DFT results

| crystal | space group | system | method | result |
|---|---|---|---|---|
| In3BN4 | Cm | - | GFN1-xTB (tight binding) | lowest optical phonon at the zone centre (negative if imaginary) -476.5 cm⁻¹ |
| HfGeSi2O8 | I-4m2 | - | DFT (PBE) | lowest optical phonon at the zone centre (negative if imaginary) -83.31 cm⁻¹ |
| half-Heusler ZrCoBi | - | +1.5% uniaxial strain along [110], other dimensions held | DFT (LDA) | lowest optical phonon at the zone centre (negative if imaginary) 176.8 cm⁻¹ |
| YInAlN3 | I4mm | - | SevenNet-0+D3(BJ) (machine-learned potential) | lowest optical phonon at the zone centre (negative if imaginary) -263.3 cm⁻¹ |
| SnGeTe2 | P4/mmm | - | PET-OMat-S (machine-learned potential) | lowest optical phonon at the zone centre (negative if imaginary) -102.6 cm⁻¹ |
| wurtzite InAs | P63mc | -1% biaxial strain in the (0001) plane | DFT (PBEsol) | lowest optical phonon at the zone centre (negative if imaginary) 36.58 cm⁻¹ |
| TaNbP2 | Imm2 | +3% biaxial strain in the (001) plane, other dimensions held | DFT (PBEsol) | lowest optical phonon at the zone centre (negative if imaginary) 146.4 cm⁻¹ |
| InAl2P3 | P3m1 | at 6 GPa | DFT (PBE) | lowest optical phonon at the zone centre (negative if imaginary) 56.21 cm⁻¹; mean electronic relative permittivity 8.696 |